formula & space group & case & theory & remark & isotropic ¹⁷⁷Hf hyperfine coupling a [MHz] & axial ¹⁷⁷Hf hyperfine coupling b (A∥ = a + 2b) [MHz] \\
\hline
monoclinic HfO2 & P21/c & vacancy of O next to a vacancy of O, charge -3, spin 1/2, on the O site with 4 Hf at a mean 2.20 Å and the O site with 4 Hf at a mean 2.20 Å, about Ci symmetry, nucleus: Hf with 6 O at 2.06 to 2.28 Å, 3.36 Å from the atom with the most spin, mean of 2 alike & r²SCAN on HSE06 geometries & hardly checked against measurements for such a metal; the orbital term is left out, and may be large; the isotropic part lacks core polarization & 33.4 & 2.38 \\